Calculated properties

## GaAl3N3P (Cm, no. 8), ε_biax = +3% in the (010) plane
DFT (r2SCAN) results
average DOS within approximately ±0.2 eV of the Fermi level: 0.065 states/eV per atom
strain energy E_s: 20.67 meV per atom
mean biaxial stress (tension positive): 7.956 GPa

## Zn4CuSi (P4/mmm, no. 123)
hybrid DFT (HSE06) results
calculated energy band gap: 0.00 eV

## V5Ni (Cmmm, no. 65), at 6 GPa
PET-OMat-S (machine-learned potential) results
remark: without LO-TO splitting
highest Γ-point phonon frequency: 306 1/cm

## Mo4Sn3PbO16 (R3)
DFT (PBEsol) results
volume: 16.2 Å³ per atom